DFT results

Calculations on an In atom (neighbours O at 2.05, 2.05, 2.13, 2.33 and 2.34 Å; nearest metal Zn at 2.91 Å; 7.47 Å from the defect) at an O vacancy holding one H (charge 0; as H on metal; the missing O was bonded to 1 In, 1 Ga and 1 Zn; nearest metals Zn at 1.4 Å, Ga at 2.0 Å, In at 3.0 Å, In at 3.2 Å and Ga at 3.3 Å) in a-InGaZnO4 obtained at a quenching rate of 270 K ps⁻¹ with HSE06 on r2SCAN geometries (remark: a learned potential made the glass; it may ionize in a larger cell; this form is never the stable one in HSE06) yield a Ns↑ − Ns↓ in the atom's PAW sphere of 0.004 electrons, a p-orbital spin population in the atom's PAW sphere of 0.001 electrons and a d-orbital spin population in the atom's PAW sphere of 0.000 electrons.